{"compound": "MgSiTe3(-111) surface", "space_group": "P-1", "method": "r2SCAN+rVV10", "work function [eV]": 4.85}
{"compound": "alpha-VTeO4", "space_group": "P21/c", "system": "(010) surface", "method": "r2SCAN+D4", "surface energy [J/m2]": 0.56}
{"compound": "TaIr2", "space_group": "Pnma", "method": "r2SCAN", "magnetic moment [μB/atom]": 0.00}
{"compound": "Ni13Al2Te5", "space_group": "I4/m", "method": "r2SCAN", "remark": "the magnetic order is undecided", "largest atomic moment [μB]": 1.12, "magnetisation [T]": 0.00, "size of the spin polarisation at Fermi level [%]": 0.00, "lead of parallel spins over the best other order [meV per magnetic atom]": -3}
{"compound": "SiC (silicon carbide)", "space_group": "Aem2", "experiment": "SiC (4H, P63mc): density = 3.21 g/cm³; SiC (phase not stated): cohesive energy = 1227.7 kJ/mol", "method": "r2SCAN", "density [g/cm³]": 3.03, "energy above competing phases [meV/atom]": 184, "cohesive energy [eV/atom]": 6.26}
{"compound": "Cu2CdHfS4", "space_group": "I-4", "system": "P dopant on a S site (P_S)", "method": "r2SCAN, against HSE06's band edges", "defect's donor level, below the conduction-band bottom [eV]": 2.35, "dopant acceptor level above the valence-band top [eV]": 1.10, "defect's deepest level, from the nearer band edge [eV]": 1.10}
{"compound": "LaIrO3", "space_group": "Pnma", "system": "(111) surface", "method": "r2SCAN", "remark": "may be polar", "surface energy [J/m2]": 1.58}
{"compound": "AgAlSi2O6", "space_group": "C2/c", "system": "neutral O-site vacancy (V_O), O-rich conditions", "method": "HSE06", "formation energy [eV]": 5.24}
{"compound": "LaPd5Cu2(114) surface", "space_group": "I4/mmm", "method": "RPBE", "adsorption energy of O by RPBE [eV]": 0.55, "adsorption energy of CO by RPBE [eV]": -1.59, "adsorption energy of O less that of CO by RPBE [eV]": 2.13}
{"compound": "ZnGa2SiAs4(211) surface", "space_group": "I-42m", "method": "r2SCAN", "surface energy [J/m2]": 0.82}
{"compound": "NiNb3F18(001) surface", "space_group": "P-1", "method": "HSE06, as a correction to r2SCAN+rVV10", "ionisation energy by HSE06 [eV]": 11.84, "electron affinity by HSE06 at the most stable face [eV]": 8.54}
{"compound": "Zr3B2N2", "space_group": "P6_3/mmc", "method": "r2SCAN", "formation energy [eV/atom]": -1.56}